DFT results

Compound  Space group  Case  Theory  Remark  Result
Ca2VO4  Pbam  (0 1 0)-oriented surface, 13.7 Å slab  DFT (r2SCAN)  -  surface formation energy 1.45 J/m^2
Y3AgAl3Ge2  P-62m  (10-10)-oriented surface, 18.1 Å slab  vdW-DF-cx  -  calculated energy gap 0.00 eV
Hg7BiO8  Cm  near configuration  DFT (r2SCAN)  doubtful: it includes the strain energy of another functional's geometry  pair interaction energy (negative = attractive) -0.613 eV
Pd3Te2  -  (010) film, t ≈ 11 Å, outermost Te atoms replaced with S  HSE03  -  calculated energy gap 0.00 eV
Y2RhPd  P4/mmm  Pt incorporated on the Pd sublattice, 1 out of 8  DFT (PBEsol)  -  electronic DOS in a window of about ±0.4 eV centered on the Fermi energy 0.559 states/eV per atom
Ti2Ru3IrAl2  P4/mmm  neutral Ti-on-Ru antisite defect (next to 8 Ti), 32-site supercell, all Δμ = 0 relative to the elemental phases  DFT (r2SCAN)  -  defect formation energy 2.12 eV
SnGe2Te3  P3m1  sheet, 1-layer-thick film  DFT (LDA)  doubtful  work function Φ 3.99 eV
Pt2Co4NiAl7  Pm  -  TPSS  doubtful: it includes the strain energy of another functional's geometry  alloy formation enthalpy from the P2/m parent compounds Pt2Ni5Al7 and Pt2Co5Al7 2.042 meV per atom
Sc2TeSeCl2  C2/c  -  r2SCAN+D3(BJ)  -  ΔEf -2.02 eV/atom
Fe2Pt3Ni3  F222  neutral Ni-on-Pt antisite (next to 4 Fe, 4 Ni and 4 Pt), 32-atom cell, from the pure elements  DFT (r2SCAN)  -  defect formation energy 0.32 eV
SbSe2  R-3m  sheet, 2-layer slab  PBEsol+D3(BJ)  doubtful: the result may have an error that comes from the set-up or the analysis  work function Φ 5.35 eV
CaRu2Zn2B  P4/mmm  neutral Ru monovacancy, 24-site supercell, all Δμ = 0 relative to the elemental phases  r2SCAN+SOC  -  defect formation energy 2.14 eV